Simulation summary

Crystal	Symmetry	Case	Theory	Remark	Result
AuSr2O2Br	R-3m, #166	-	r²SCAN	without LO-TO splitting	ω_max(Γ) 595 1/cm
W-Pt-Ru compound WPtRu	P4/nmm, #129	-	GGA-PBEsol	-	cell volume per atom 14.7 Å^3/atom
zirconium niobium boride ZrNbB4	Immm, #71	-	r²SCAN	-	electron-phonon resistivity at 300 K 8.0 micro-ohm cm
vanadium copper carbide V2Cu2C	R-3m, #166	-	optB86b-vdW	-	mean density of states in a window of roughly ±0.2 eV centred on EF 0.803 states/eV per atom
ordered LiCd0.5Zn0.5As	R3m, #160	-	LDA	-	formation energy -0.46 eV/atom
Zr-Ti-Ag compound ZrTiAg	I4mm, #107	-	PET-OMat-S (machine-learned potential)	-	compression modulus 100 GPa
ordered YPd2Sn0.5Si1.5	Amm2, #38	-	r²SCAN	-	formation energy -0.90 eV/atom
Y2Cu2GeSn	P3m1	-	LDA	-	formation energy -0.71 eV/atom
rock-salt CaO	Fm-3m	+3% uniaxial strain along [110], other dimensions held	GGA-PBEsol	-	strain energy Es 7.846 meV atom⁻¹; applied uniaxial stress (σ > 0 for tension) 6.090 GPa
Sr2CuO3	Immm	-1.2% biaxial strain in the (001) plane	SevenNet-0 (machine-learned potential)	-	strain energy Es 2.201 meV atom⁻¹; direction-averaged in-plane stress σip (positive for tension) -2.012 GPa
yttrium zirconium germanide YZrGe	P4/nmm, #129	-	PET-OMat-S (machine-learned potential)	-	cell volume per atom 23.2 Å^3/atom
ordered Zr3Sn0.5Si0.5	Pm-3, #200	-	GGA-PBEsol	-	formation energy -0.40 eV/atom
Na2LiMoF6	Fm-3m	-	AM05	-	cell volume per atom 13.0 Å^3/atom
AgCuZnPbTe4	I-4	-	EV93	-	mean density of states in a window of roughly ±0.2 eV centred on EF 0.305 states/eV per atom
Rh-Pt-Au-Zn compound Rh3Pt3Au2Zn4	I4/mmm, #139	-2.4% uniaxial strain parallel to [001]	SevenNet-0 (machine-learned potential)	-	min. optical phonon freq. at Γ (imag. as negative) 56.31 1/cm
ordered MgSe0.125Te0.875	P3m1, #156	-	PET-OMat-S (machine-learned potential)	-	cell volume per atom 33.5 Å^3/atom